crystal; space group; system; theory; remark; result
CsCuHfTe3; P21/m; -; r2SCAN; -; net magnetic moment 0.00 μB/atom
CrIn3Mg2S8; R-3m; -; r2SCAN; -; volume 21.6 Å³/atom
Ba2S2Se2Sn; Ama2; -; PBEsol, with HSE06's band energies; -; "acoustic phonons' share of the electrons' resistance, to the nearest 5% 5 %; momentum relaxation time of electrons 11 fs; electron mobility from full matrix elements, along the best axis 45 cm²/(V s); size of the Seebeck coefficient with 10¹⁸ electrons per cm³, by that model 370 μV/K; electrons' density-of-states mass on HSE06's bands 0.50 mₑ; acoustic phonons' share of the holes' resistance, to the nearest 5% 5 %"
Ni2MnAl; Fm-3m; -; r2SCAN; -; "largest atomic moment 3.63 μB; magnetisation 1.16 T; size of the spin polarisation at Fermi level 56 %; lead of parallel spins over the best other order 48 meV per magnetic atom"
Zn2SnGeSb4; I-4; -; r2SCAN; -; volume 30.0 Å³/atom
Cu2Sc; I4/mmm; -; r2SCAN; -; "shear modulus 46 GPa; Young's modulus 122 GPa"
La2Mg2Al15; R-3m; -; r2SCAN; -; "resistivity at 300 K of a square wire 8 nm wide in r2SCAN, with any correction for spin-orbit coupling 27.3 μΩ cm; Drude lifetime of the electrons at 300 K in r2SCAN, with any correction for spin-orbit coupling 8.4 fs; phonon-limited resistivity at 77 K by Ziman's formula in r2SCAN, with any correction for spin-orbit coupling 3.25 μΩ cm; plasma energy in r2SCAN, with any correction for spin-orbit coupling 4.98 eV; rise of the phonon-limited resistivity with temperature at 300 K in r2SCAN, with any correction for spin-orbit coupling 0.377 % per K; ratio of the highest to the lowest resistivity by direction in r2SCAN, with any correction for spin-orbit coupling 1.69"
CdGaAsS; R3m; (01-18) surface; r2SCAN; -; surface energy 0.58 J/m2
Ca2N3V; C2/c; -; r2SCAN+rVV10; -; net magnetic moment 0.00 μB/atom
SbSe3Te(011) slab; P-1; -; r2SCAN+rVV10; -; surface energy 0.25 J/m2
PbZrO4; P2/c; -; r2SCAN; -; formation energy -2.32 eV/atom
CuZn2V2O8; P-1; -; Boltzmann equation in the hybrid HSE06; without scattering by spins; "ratio of the best direction's lattice thermal conductivity to the worst's at 300 K by the Boltzmann equation in HSE06 1.98; lattice thermal conductivity in its worst direction at 300 K by the Boltzmann equation in HSE06 3.63 W/(m K); mean lattice thermal conductivity in HSE06 at 300 K 5.53 W/(m K)"
Hf4ZrN4; I4/m; -; r2SCAN, for the best-conducting or the mean polarisation; above a zero of ε1 at 3.93 eV that is too damped to count; energy of the lowest plasmon for the best-conducting or the mean polarisation 18.89 eV
CoIn8; P4/nbm; -; r2SCAN; -; formation energy 0.05 eV/atom
orthorhombic distrontium silicide; -; -; r2SCAN; -; "lattice thermal conductivity along a at 300 K by the Boltzmann equation in r2SCAN 1.39 W/(m K); lattice thermal conductivity along b at 300 K by the Boltzmann equation in r2SCAN 1.65 W/(m K); lattice thermal conductivity along c at 300 K by the Boltzmann equation in r2SCAN 1.51 W/(m K); free path beyond which half of the heat is carried at 300 K by the Boltzmann equation in r2SCAN 15.8 nm; mean lattice thermal conductivity with one isotope of each element at 300 K by the Boltzmann equation in r2SCAN 1.53 W/(m K); share of the heat-carrying phonons' scattering that is by four-phonon collisions at 300 K by the Boltzmann equation in r2SCAN 9.0 %"
kesterite Ag2SnTe4Zn; -; -; Boltzmann equation in r2SCAN; -; "share of the lattice thermal conductivity that is tunnelling between modes at 300 K by the Boltzmann equation in r2SCAN 4.71 %; ratio of the best direction's lattice thermal conductivity to the worst's at 300 K by the Boltzmann equation in r2SCAN 1.02; lattice thermal conductivity in r2SCAN at 300 K in the worst direction 1.66 W/(m K); mean width of the phonons, as a share of their frequency, at 300 K by the Boltzmann equation in r2SCAN 3.85 %; mean lattice thermal conductivity at 300 K by the Boltzmann equation in r2SCAN 1.69 W/(m K)"